First-principles data

Formula	Case	Theory	Remark	Result
α-cristobalite SiO<sub>2</sub>(101) surface with 4.9 single silanols/nm²	etch step (*NH)SiF3 + H2O(g) → *NH2 + SiF3(OH)(g) (H2O breaking the last Si-N back bond), lateral cell size: 1.63 nm²	HSE06-D3(BJ)//r²SCAN+rVV10	r2SCAN+rVV10 missed its lab check on barriers; the reference surface relaxed to a lower form	transition-state energy (relative to the separated reactants) 0.74 eV
amorphous InGaZnO_x (In/Ga/Zn molar ratio 2/3/1)	O atom (bonded to 1 In and 3 Ga at 1.91 to 2.18 Å), defect-free, melt-quenched sample 8	HSE06 on r²SCAN geometries	such values missed their lab check; a learned potential made the glass	quadrupole coupling C_Q of ¹⁷O -2.89 MHz